Calculated properties

At the AMSET without the carriers' screening of phonons (r2SCAN's bands fitted to HSE06's, with spin-orbit coupling) level, ZrAuGa [F-43m] (temperature: 900, bands: hse06, carriers: holes, doping: 19) shows a fraction of hole scattering due to polar phonons in the pure crystal at 900 K of 66 %, a Fröhlich scattering rate for holes in the pristine material at 900 K of 35.4 per ps, an AMSET electrical conductivity at 900 K for a hole concentration of 10¹⁹ cm⁻³ of 38 S/cm and a p-type Seebeck coefficient S (10¹⁹ cm⁻³, 900 K, AMSET) of 397 μV K⁻¹.
At the AMSET without the carriers' screening of phonons (r2SCAN's bands fitted to HSE06's, with spin-orbit coupling) level, Sn2SeS [Pmc2_1, no. 26] (temperature: 900, bands: hse06, carriers: holes, doping: 19) shows a fraction of hole scattering due to polar phonons in the pure crystal at 900 K of 90 %, a Fröhlich scattering rate for holes in the pristine material at 900 K of 160.4 per ps and a p-type Seebeck coefficient S (10¹⁹ cm⁻³, 900 K, AMSET) of 339 μV K⁻¹.
According to AMSET without the carriers' screening of phonons (r2SCAN's bands fitted to HSE06's, with spin-orbit coupling), full-Heusler TiRu2Si has a fraction of hole scattering due to polar phonons in the pure crystal at 900 K of 97 %, an AMSET p-type PF_best/PF_worst at 900 K and the optimal doping for the best axis of 1.0, a (S²σ)_max for hole doping along the highest-PF axis (AMSET, T = 900 K) of 54.0 μW/(cm K²), an AMSET electrical conductivity at 900 K for a hole concentration of 10¹⁹ cm⁻³ of 162 S/cm and a μ_h (p = 10¹⁹ cm⁻³, 900 K, AMSET) of 100 cm²/(V s).
At the AMSET without the carriers' screening of phonons (r2SCAN's bands fitted to HSE06's, with spin-orbit coupling) level, Cu2SiO3 [Cmc2_1, no. 36] shows a fraction of hole scattering due to polar phonons in the pure crystal at 900 K of 94 %, an AMSET p-type PF_best/PF_worst at 900 K and the optimal doping for the best axis of 8.9, a (S²σ)_max for hole doping along the highest-PF axis (AMSET, T = 900 K) of 8.5 μW/(cm K²), an AMSET electrical conductivity at 900 K for a hole concentration of 10¹⁹ cm⁻³ of 1 S/cm and a μ_h (p = 10¹⁹ cm⁻³, 900 K, AMSET) of 1 cm²/(V s).